Calculated properties

DFT-PBEsol predicts that ZrMoSe4 (Pmmn) (on the lattice of ZrMoS4) has a density of electronic states g(E) within roughly 0.4 eV on either side of the Fermi level of 0.596 states/eV per atom.